| Compound | Symmetry | System | Method | Remark | Result |
|---|---|---|---|---|---|
| Ta2CrRu | P4/mmm | - | optB86b-vdW | - | density of states within about 0.2 eV of the Fermi level 0.373 states/eV per atom; mean Fermi velocity 3.793 10⁵ m/s |
| W2Ru5Ni intermetallic | Amm2 | - | DFT-LDA | - | density of states within about 0.2 eV of the Fermi level 0.691 states/eV per atom |
| Fe4Pd3 intermetallic | I4/mmm | cell parameters taken from Fe4Co3 | DFT (PBEsol) | - | density of states within about 0.2 eV of the Fermi level 1.109 states/eV per atom; spin polarisation near the Fermi level -41.73 %; largest spin moment on one atom 2.765 μB |
| Co3Cu2Ni intermetallic | C2/m | cell parameters taken from Co3Cu2Al | DFT (PBEsol) | doubtful: the average over energy may be far from the value at the Fermi level itself, and can even change the other way | density of states within about 0.2 eV of the Fermi level 1.076 states/eV per atom |
| RuCaBaBO6 | F-43m | - | rVV10 | not the ground state | density of states within about 0.2 eV of the Fermi level 0.349 states/eV per atom; spin polarisation near the Fermi level 12.79 %; largest spin moment on one atom 1.443 μB |
| Ca2MgPt4Al3 | P-4m2 | - | DFT (PBEsol) | - | density of states within about 0.2 eV of the Fermi level 0.416 states/eV per atom |
| FePd4Ni4 intermetallic | C2/m | - | r2SCAN meta-GGA | - | density of states within about 0.2 eV of the Fermi level 0.891 states/eV per atom; spin polarisation near the Fermi level -75.37 %; largest spin moment on one atom 3.455 μB |
| ZrAu4 | I4/m | -1% biaxial strain in the (001) plane | HSE06 hybrid DFT | - | density of states within about 0.2 eV of the Fermi level 0.282 states/eV per atom; energy relative to the unstrained cell 0.834 meV/atom; mean in-plane stress, positive in tension -0.920 GPa |
| TiNi4In3 intermetallic | I4/mmm | cell parameters taken from TiRh4In3 | r2SCAN meta-GGA | - | density of states within about 0.2 eV of the Fermi level 0.552 states/eV per atom |
| delta′-niobium(III) nitride | P63/mmc | optimized at 1.5 GPa, initially NiAs-type | WC | - | density of states within about 0.2 eV of the Fermi level 0.300 states/eV per atom; mean Fermi velocity 4.590 10⁵ m/s |
| lithium ruthenium lead oxide LiRuPb2O6 | R3 | - | AM05 | - | density of states within about 0.2 eV of the Fermi level 0.391 states/eV per atom; spin polarisation near the Fermi level 13.76 %; largest spin moment on one atom 0.657 μB |
| Ti3SiO | Pm-3m | - | DFT (PBEsol) | - | density of states within about 0.2 eV of the Fermi level 1.479 states/eV per atom; shear modulus (Hill average) 12.50 GPa; Young's modulus (Hill average) 36.65 GPa; elastic constant C11 199.9 GPa; elastic constant C12 171.1 GPa; elastic constant C44 11.37 GPa |
| 1T-zirconium(IV) telluride | - | +1.6% [1-100] uniaxial strain, lateral dimensions fixed | r²SCAN+D3(BJ) | - | density of states within about 0.2 eV of the Fermi level 0.207 states/eV per atom; mean Fermi velocity 3.615 10⁵ m/s; energy relative to the unstrained cell 1.833 meV/atom; uniaxial stress, positive in tension 1.188 GPa |
| IrPtAg3Al5 intermetallic | P4mm | cell parameters taken from IrPtNi3Al5 | r2SCAN meta-GGA | - | density of states within about 0.2 eV of the Fermi level 0.281 states/eV per atom |
| WAl8 intermetallic | I4/mmm | - | r2SCAN meta-GGA | - | density of states within about 0.2 eV of the Fermi level 0.461 states/eV per atom |
| BiSnCaBaO6 | F-43m | under 6 GPa pressure | r2SCAN meta-GGA | - | density of states within about 0.2 eV of the Fermi level 0.104 states/eV per atom |
| CoCu3Al6 | P3m1 | - | mBEEF | - | density of states within about 0.2 eV of the Fermi level 0.183 states/eV per atom |
| YPd2Al3 intermetallic | P6/mmm | cell parameters taken from UPd2Al3 | r²SCAN-L | - | density of states within about 0.2 eV of the Fermi level 0.432 states/eV per atom |
| SrLaGa8 | C2/m | +1.5% biaxial strain in the (001) plane, other dimensions held | r2SCAN meta-GGA | - | density of states within about 0.2 eV of the Fermi level 0.279 states/eV per atom |
| La4NiPt3Sn2 intermetallic | Cm | - | v2-sregTM | - | density of states within about 0.2 eV of the Fermi level 0.698 states/eV per atom |
| Mn2Ni3 intermetallic | I4/mmm | - | BEEF-vdW | not the ground state | density of states within about 0.2 eV of the Fermi level 0.879 states/eV per atom; spin polarisation near the Fermi level -48.25 %; largest spin moment on one atom 3.472 μB |
| YHf2N3 | I4/mmm | - | r2SCAN meta-GGA | - | density of states within about 0.2 eV of the Fermi level 0.228 states/eV per atom |
| PbCd2SiP4 | I-42m | cell parameters taken from Cd2PbSiAs4 | GAM | - | density of states within about 0.2 eV of the Fermi level 0.235 states/eV per atom |
| CrIr3 intermetallic | P63/mmc | uniaxial strain ε = +1.5% along [0001] | r2SCAN meta-GGA | - | density of states within about 0.2 eV of the Fermi level 0.703 states/eV per atom; spin polarisation near the Fermi level 37.98 %; largest spin moment on one atom 2.081 μB |
| Sn3S3Se2Te | P3m1 | +0.8% equibiaxial strain in (0001) | BEEF-vdW | doubtful: the average over energy may be far from the value at the Fermi level itself, and can even change the other way | density of states within about 0.2 eV of the Fermi level 0.152 states/eV per atom |
| NbAg2 intermetallic | P6/mmm | cell parameters taken from NbCu2 | DFT-LDA | - | density of states within about 0.2 eV of the Fermi level 0.248 states/eV per atom; mean Fermi velocity 7.402 10⁵ m/s |
| TiIr intermetallic | P4/mmm | -2.4% [001] uniaxial strain, lateral dimensions fixed | HSE06 hybrid DFT | - | density of states within about 0.2 eV of the Fermi level 0.603 states/eV per atom; mean Fermi velocity 5.606 10⁵ m/s; uniaxial stress, positive in tension -9.196 GPa |
| yttrium cobalt nickel silicide Y2CoNi4Si3 | P-4m2 | - | r2SCAN meta-GGA | - | density of states within about 0.2 eV of the Fermi level 0.626 states/eV per atom; spin polarisation near the Fermi level -10.75 %; largest spin moment on one atom 1.933 μB |
| Rh4Fe intermetallic | R-3m | under 12 GPa pressure | r2SCAN meta-GGA | - | density of states within about 0.2 eV of the Fermi level 1.149 states/eV per atom; spin polarisation near the Fermi level -13.05 %; largest spin moment on one atom 3.029 μB |
| GaAlPBi | Pmn21 | - | DFT-LDA | - | density of states within about 0.2 eV of the Fermi level 0.067 states/eV per atom |
| manganese ruthenium gold antimonide Mn2RuAuSb2 | P-4m2 | - | WC | - | density of states within about 0.2 eV of the Fermi level 0.499 states/eV per atom; spin polarisation near the Fermi level 58.90 %; largest spin moment on one atom 3.592 μB |
| FeNi4 intermetallic | I4/m | - | r2SCAN meta-GGA | - | density of states within about 0.2 eV of the Fermi level 1.019 states/eV per atom; spin polarisation near the Fermi level -73.09 %; largest spin moment on one atom 3.120 μB; orbital moment of the most magnetic element 0.046 μB |